Computed values

HfPbO3 (I4/m) (+2% biaxial strain in the (001) plane) was studied in DFT (PBEsol), where its lattice constant a equals 13.24 Å, its lattice constant c equals 3.909 Å, its density equals 8.402 g/cm³, its mean distance to the nearest neighbour equals 2.015 Å, its shortest distance from O to its first shell of neighbours equals 1.921 Å and its longest distance from O to its first shell of neighbours equals 2.046 Å.